Computed values

PBEsol ΔSCF on r²SCAN+rVV10 geometries run on fluorinated monoclinic HfO2(-111) surface (18.3 F/nm²), C atom (bonded to 2 O and C) of intact adsorbed EtCOOH, adsorbed at an areal density of 0.76/nm² (remark: its lab check passed, but had no case like this; the surface is metastable, as it has a lower form; a bond of the surface opens; less sure, as electrons probably drifted into a level that the hole pulls down) finished: C 1s binding energy (referenced to the vacuum level of the adsorbate-free surface, calibrated to one measured line) = 295.79 eV